DFT results

Within optB88-vdW//r2SCAN+rVV10, the reaction MoCl5 → MoCl4* + Cl* on aminated monoclinic HfO2(001), with 3.8 bridging NH2 and 3.8 bridging OH per nm² (1.06 nm² cell) (remark: r2SCAN+rVV10 missed its lab check on barriers; a higher saddle may lie on the way; an unconfirmed saddle; the adsorbed molecule has a nearly broken bond; the saddle may be that of another motion; the slab has a lower form) is found to have an activation barrier (from the adsorbed state) of 0.10 eV.